DFT results

We ran HSE06 on a Si_i center in ordered Ga0.25Al0.75P (P-43m) (an ordered alloy) (remark: the guest may have taken a host atom's site) and found that its distance from the Si atom to its nearest neighbour, P (charge +4) is 2.25 Å.